Simulation summary

MoPtAl2 (P4/mmm) by PET-MAD-S 1.6 (machine-learned potential) (remark: doubtful: it relaxed to a cell whose proportions differ from the given one's by over 8%) -> elastic stiffness constant C44 109.2 GPa, Poisson's ratio from the Hill-averaged bulk and shear moduli 0.320, polycrystalline longitudinal sound velocity 5.360 km s⁻¹, transverse sound velocity vt of the polycrystalline aggregate 2.759 km s⁻¹, θD from elastic constants 375.8 K
Nb₃Ti₂ (R3̄m, No. 166) by SevenNet-0 (machine-learned potential) -> elastic stiffness constant C44 11.62 GPa, Poisson's ratio from the Hill-averaged bulk and shear moduli 0.466, polycrystalline longitudinal sound velocity 4.712 km s⁻¹, transverse sound velocity vt of the polycrystalline aggregate 1.182 km s⁻¹, θD from elastic constants 153.8 K
Co₂Mo₃Ni (P6̄m2, No. 187) by SevenNet-0 (machine-learned potential) -> elastic stiffness constant C44 52.55 GPa, Poisson's ratio from the Hill-averaged bulk and shear moduli 0.441
Zr8Fe3Ge (P422) by PET-OMat-S (machine-learned potential) (remark: doubtful: it relaxed to a cell whose proportions differ from the given one's by over 8%) -> elastic stiffness constant C44 24.85 GPa, Poisson's ratio from the Hill-averaged bulk and shear moduli 0.384, polycrystalline longitudinal sound velocity 4.363 km s⁻¹, transverse sound velocity vt of the polycrystalline aggregate 1.894 km s⁻¹, θD from elastic constants 237.9 K
Au₂InNi (P4/mmm, No. 123) by PET-OMat-S (machine-learned potential) -> elastic stiffness constant C44 39.37 GPa, Poisson's ratio from the Hill-averaged bulk and shear moduli 0.395, polycrystalline longitudinal sound velocity 3.433 km s⁻¹, transverse sound velocity vt of the polycrystalline aggregate 1.429 km s⁻¹, θD from elastic constants 187.6 K
Sr₂Ge (distrontium germanide) (Fm3̄m, No. 225) by AM05 -> elastic stiffness constant C44 11.00 GPa, Poisson's ratio from the Hill-averaged bulk and shear moduli 0.267, polycrystalline longitudinal sound velocity 3.685 km s⁻¹, transverse sound velocity vt of the polycrystalline aggregate 2.077 km s⁻¹, θD from elastic constants 207.3 K
AuO₂Y (R3̄m, No. 166) by MACE-MPA-0 (machine-learned potential) -> elastic stiffness constant C44 17.52 GPa, Poisson's ratio from the Hill-averaged bulk and shear moduli 0.369
Ta₂V₃W (R3̄m, No. 166) by SevenNet-0 (machine-learned potential) -> elastic stiffness constant C44 44.81 GPa, Poisson's ratio from the Hill-averaged bulk and shear moduli 0.406, polycrystalline longitudinal sound velocity 4.914 km s⁻¹, transverse sound velocity vt of the polycrystalline aggregate 1.958 km s⁻¹, θD from elastic constants 263.5 K
AuLi₅O₂Te (P4/mmm, No. 123) by PET-OMAD-S (machine-learned potential) -> elastic stiffness constant C44 10.32 GPa, Poisson's ratio from the Hill-averaged bulk and shear moduli 0.339, polycrystalline longitudinal sound velocity 3.791 km s⁻¹, transverse sound velocity vt of the polycrystalline aggregate 1.872 km s⁻¹, θD from elastic constants 254.5 K
ordered Ge₀.₁₂₅Si₀.₈₇₅ (R3, No. 146) by PET-OMAD-S (machine-learned potential) -> elastic stiffness constant C44 43.55 GPa, Poisson's ratio from the Hill-averaged bulk and shear moduli 0.284, theoretical Vickers hardness (Hv, empirical model) 6.175 GPa, polycrystalline longitudinal sound velocity 6.658 km s⁻¹, transverse sound velocity vt of the polycrystalline aggregate 3.655 km s⁻¹, θD from elastic constants 460.7 K
N₄TaVZr₂ (P3m1, No. 156) by GGA-PBEsol -> elastic stiffness constant C44 102.5 GPa, Poisson's ratio from the Hill-averaged bulk and shear moduli 0.292, polycrystalline longitudinal sound velocity 7.239 km s⁻¹, transverse sound velocity vt of the polycrystalline aggregate 3.922 km s⁻¹, θD from elastic constants 593.4 K
MnPbRhTi (F4̄3m, No. 216) by LDA -> elastic stiffness constant C44 79.26 GPa, Poisson's ratio from the Hill-averaged bulk and shear moduli 0.334, polycrystalline longitudinal sound velocity 5.100 km s⁻¹, transverse sound velocity vt of the polycrystalline aggregate 2.544 km s⁻¹, θD from elastic constants 346.5 K